Calculated properties

HSE06 gives silicon at the indium position in LiCd2InTe4 [I-42m] (1 in 4) (remark: doubtful: it includes the strain energy of another functional's geometry) a ΔE_sub of 2.25 eV.
HSE06 gives cadmium at the thallium position (site 2 of 2) in YTl2InBr6 [R3] (1 in 6) (remark: doubtful: it includes the strain energy of another functional's geometry) a ΔE_sub of 1.61 eV.
HISS gives ZrNbNiP [P21/m] an electronic DOS in a window of about ±0.2 eV centered on the Fermi energy of 0.540 states/eV per atom.
PBEsol predicts that selenium at the tellurium position in IST (In3SbTe2) [P-3m1] (1 in 8) has a ΔE_sub of -0.19 eV.